Crystal, System, Functional, Remark, Segregation energy from a substitutional site in bulk IrAl (negative if bound) (most stable site) [eV]
Ta substituting for Al at the Σ3 (111)[1-10] symmetric tilt grain boundary in CsCl-type IrAl, one solute atom per 0.62 nm², PBEsol, not checked against measurements, -2.18